Calculations on NbRhSi [Pnma] with DFT-r2SCAN yield a shear modulus of 125 GPa and a Young's modulus of 319 GPa.
With DFT-r2SCAN, we obtain for Pd7Ag [Fm-3m] a shear modulus of 53 GPa and a Young's modulus of 145 GPa.
Calculations on Zr5Si4 [P41212] with DFT-r2SCAN yield a shear modulus of 89 GPa and a Young's modulus of 221 GPa.
With DFT-r2SCAN, we obtain for Ba2Cu2CoO2S2 [I4/mmm] a shear modulus of 43 GPa and a Young's modulus of 110 GPa.
With DFT-r2SCAN, we obtain for Hf6RuSb2 [P-62m] a shear modulus of 66 GPa and a Young's modulus of 169 GPa.
Calculations on MnCo3Si4 [R3] with DFT-r2SCAN yield a shear modulus of 140 GPa and a Young's modulus of 349 GPa.
With DFT-PBEsol, we obtain for YCuSi [P6_3/mmc] a shear modulus of 62 GPa and a Young's modulus of 156 GPa.
With DFT-r2SCAN, we obtain for Zr2GaC [P6_3/mmc] a shear modulus of 95 GPa and a Young's modulus of 231 GPa.